Calculated properties

formula & symmetry & method & result \\
\hline
ordered Rb1.5Li0.5NpS3 & C2/m & r2SCAN+rVV10 & hole effective mass along b 12 m0; hole effective mass at 15° from the normal to the bc plane 20 m0 \\
CrTi2O5 & P-1 & DFT-HSE06 & theoretical band gap E_g 1.6 eV \\
V6AuAl & Pm-3 & DFT-r2SCAN & net magnetic moment μ 0.0 μ_B/atom \\
K3InPu2O9 & P-3m1 & DFT-HSE06 & theoretical band gap E_g 2.4 eV \\
VCo2Pt & P4/mmm & DFT-r2SCAN & C11 346 GPa; C12 141 GPa; C13 133 GPa; C33 269 GPa; C44 170 GPa; C66 173 GPa \\
Ba4SrCa4 & I4/mmm & DFT-r2SCAN & compression modulus 11 GPa \\
NaSmSiO4 & Pnma & DFT-r2SCAN & Si–O nearest-neighbor distance 1.61 Å; Sm–O nearest-neighbor distance 2.28 Å; Na–O nearest-neighbor distance 2.37 Å \\
LiNb(PO4)2 & C2/m & DFT-r2SCAN & number of electrons in occupied 4d states per Nb atom 2.5; normalized first moment of the occupied Nb 4d projected density of states about the VBM -4.62 eV; number of electrons in occupied 3p states per P atom 1.0; normalized first moment of the occupied P 3p projected density of states about the VBM -4.94 eV; number of electrons in occupied 2p states per O atom 5.0; normalized first moment of the occupied O 2p projected density of states about the VBM -2.76 eV \\
C10H14B2Cl4N2O4Pd & P-1 & r2SCAN+rVV10 & E_hull 197 meV/atom; energy of cohesion 4.71 eV per atom; theoretical density 2.02 g cm⁻³ \\
ZrCu5 & P6/mmm & DFT-r2SCAN & R(450 nm) 53 %; R(550 nm) 59 %; R(633 nm) 63 %; R(650 nm) 63 % \\
Ta2Ni9Ga & P4/mmm & DFT-r2SCAN & volume per atom 12 Å3/atom \\
C15H30O4 & P1 & r2SCAN+rVV10 & average C Bader charge 0.13 e; average H Bader charge 0.09 e; average O Bader charge -1.19 e \\
Ba(PF6)Cl & R3m & DFT-r2SCAN & average electron effective mass 0.60 m0 \\
Sr & P63/mmc & DFT-r2SCAN & ε_2 at 3 eV excluding the intraband (Drude) term 2.1; ε_2 at 5 eV excluding the intraband (Drude) term 1.4 \\
Ag2CoAlF7 & P-1 & r2SCAN+U & average Bader volume per Ag atom 19.2 Å³; average Bader volume per Co atom 9.0 Å³; average Bader volume per Al atom 3.0 Å³; average Bader volume per F atom 12.7 Å³ \\
RbCuMgSe2 & Cmme & r2SCAN+rVV10 & average Bader volume per Rb atom 28.5 Å³; average Bader volume per Cu atom 19.4 Å³; average Bader volume per Mg atom 6.4 Å³; average Bader volume per Se atom 38.8 Å³ \\